DFT results

Y5PtZn4 (P4/mmm), (110) surface, 10.0 Å film by hybrid DFT (HSE06) (remark: doubtful: it includes the strain energy of another functional's geometry) => specific surface energy 1.16 J m-2